Calculated properties

Calculations on thermally driven atomic layer deposition of RhSi on RhSi(011) (MnP prototype, b < a < c, Si termination) with the [RhCl(PF3)2]2 half-cycle followed by the SiH3N(CH3)2 half-cycle (doses: 10 Pa for 2 s then 100 Pa for 10 s, with 5 s purges) with a mean-field microkinetic model on optB88-vdW//rev-vdW-DF2 (worse than guessing on published processes) (remark: this model missed its lab check; growth from the precursor alone may be false; some by-products' volatility is assumed; saturation is unsure, as dense layers rebuild the surface; no growth of RhSi, with solid SiP favoured; that may be false, as this functional puts deposition too far uphill) yield a net Rh growth per cycle (200 °C) of 0.056 atoms/nm² and a net Si growth per cycle (200 °C) of 0.074 atoms/nm².
With a mean-field microkinetic model on RPBE//rev-vdW-DF2 (worse than guessing on published processes), we obtain for thermal-mode ALD Rh on Rh(211) (precursor: Rh(CH2CHCH2)(CO)2, co-reactant: H2O) (doses: 10 Pa for 2 s then 100 Pa for 10 s, with 5 s purges) (remark: this model missed its lab check; every site acts as a step edge in the model; the precursor already loosens a ligand as it lands; the model has no sink for the precursor's carbon, so any that stays limits growth; self-limited growth, with solid C favoured) a net Rh growth per cycle (200 °C) of 2.0 atoms/nm².